Calculated properties

HSE06 run on C dangling bond (backed by three Si) near the interface of nitrided SiO2 on 4H-SiC(11-20), interface 2, depth 0.8 Å on the 4H-SiC side (remark: one site in one model; this method failed its lab check) finished: effective correlation energy U_eff at charge state 0 = 2.10 eV
r2SCAN ΔSCF on r2SCAN+rVV10 geometries run on (010) β-Ga2O3 hydroxylated to 5.8 bridging and 5.8 terminal OH/nm², Cl atom (in Cl3Hf; bonded to Hf; accepting an H bond from O) of the adsorbed product of the step O-H* + HfCl4 → O-HfCl3* + HCl, coverage = 0.73/nm2 (remark: not checked against measurements; the product may have lower forms) finished: Cl 2p3/2 binding energy minus that of Cl bonded to Hf in gaseous HfCl4 = -1.94 eV, Cl 2p3/2 binding-energy shift excluding final-state relaxation, relative to Cl bound to Hf in gaseous HfCl4 = -0.79 eV, Cl 2p3/2 core-level shift minus its initial-state part, relative to Cl bonded to Hf in gas-phase HfCl4 = -1.15 eV
ωB97M-V/SMD//B3LYP-D4 with no outer waters run on aqueous conversion of [Co(C2H7NO)2(H2O)2]²⁺ (octahedral, quartet, ligand bound by 2 alcohol OH and 2 amine N, protonated at coordinated alcohol O ×2) to [Co(C2H7NO)2(H2O)4]²⁺ (octahedral, quartet, ligand bound by 2 amine N, protonated at alcohol O ×2), balanced by liquid water; ligand, in any protonation state: ethanolamine (remark: not checked against measurements) finished: ΔG°(25 °C) = 43.9 kJ mol⁻¹
transition-state theory on PBEsol with r2SCAN+rVV10's prefactor run on a single Cu adatom on Cu(110) under 1.5% of biaxial tension (remark: not checked against measurements) finished: surface-diffusion hop rate per path, second-lowest-barrier direction, 25 °C = 1.3e-10 s⁻¹, surface-diffusion hop rate per path, second-lowest-barrier direction, 100 °C = 4.1e-06 s⁻¹, surface-diffusion hop rate per path, second-lowest-barrier direction, 250 °C = 0.56 s⁻¹, surface-diffusion hop rate per path, second-lowest-barrier direction, 400 °C = 390 s⁻¹
r2SCAN with HSE06 band edges run on alpha-silicon nitride (space group P31c), barium dopant on a silicon site (BaSi), 6c Wyckoff site, 4 N neighbors, mean distance 1.74 Å (remark: a further charge may be stable) finished: q_max (stable charge states) = 0.00 e, lowest charge state that is stable = -2 e
PBE0-D3(BJ) run on gas-phase reaction TaCl4(StBu) → TaCl4 + StBu (remark: not checked against measurements) finished: DH_298 (bond dissociation enthalpy) = 260.7 kJ mol⁻¹, entropy change of the reaction at 298 K and 1 bar = 189 J/(mol K)
PBE0-D3(BJ)//ωB97X-D3(BJ) run on the gas-phase dissociative electron attachment e⁻ + GeH2Br2 → GeH2Br⁻ + Br (remark: not checked against measurements) finished: thermochemical threshold at 0 K = 1.09 eV
transition-state theory with Eckart tunneling on ωB97M-V//ωB97X-D3(BJ) run on protonolysis reaction SiH(CH3)3(g) + N2H4(g) → Si(CH3)3(NHNH2)(g) + H2(g) (remark: this method missed its lab check on rates) finished: log10 of the per-collision reaction probability at 100 °C in the high-pressure limit = -27.6, log10 of the per-collision reaction probability at 200 °C in the high-pressure limit = -22.9, log10 of the per-collision reaction probability at 300 °C in the high-pressure limit = -19.8, log10 of the per-collision reaction probability at 400 °C in the high-pressure limit = -17.5